Simulation summary

According to HSE06 ΔSCF on r2SCAN+rVV10 geometries, a surface Hf atom (bonded to 4 O and 2 F, and to N of the adsorbate; 3.3 Å below the adsorbate-free surface's top heavy atom) beside intact adsorbed N2H4 on amorphous HfO2 with 6.7 F per nm² (coverage 0.84 per nm²) (remark: its lab check passed, but had no case like this; one small patch, and a learned potential made the glass; the surface is metastable, as it has a lower form; a bond of the surface opens; less sure for a transition metal in a compound) has a Hf 4f7/2 BE shift from the substrate signal of 0.76 eV.